First-principles data

Compound & Symmetry & Theory & ΔH$_f$ [eV/atom] \\
\hline
AgI$_2$ & R$\bar{3}$m & r2SCAN+rVV10 & -0.10 \\